First-principles data

a study of an altermagnet's splitting in HSE06 (with r²SCAN+U's k-mesh correction) predicts that LiMnO₂ (No. 88) (remark: from a coarse k-mesh) has a mean altermagnetic splitting in HSE06 of 0.179 eV.
DFT-PBE gives Ag2TeSe (P212121) a formation energy of -0.04 eV per atom.
DFT-r2SCAN gives Ba2YbCu4O8 (Cmmm) a density of 6.91 g/cm³, an energy above competing phases of -11 meV/atom, a cohesive energy of 4.79 eV/atom and a states at Fermi level of 0.16 per eV per atom.
r²SCAN+U gives BaFe₃Hf₄O₁₂ (No. 204) a volume of 12.3 Å³ per atom.
DFT-r2SCAN gives OsCuAl3 (P3m1) a formation energy of -0.37 eV per atom.
r²SCAN+U predicts that Fe₂V₄O₁₃ (No. 14) has a formation energy of -2.17 eV per atom.
DFT-PBE predicts that SrCuP (No. 194) has a volume of 21.0 Å³ per atom.
DFT-r2SCAN gives Co₂NbO₆ (No. 162) a magnetic moment of 0.11 μB per atom.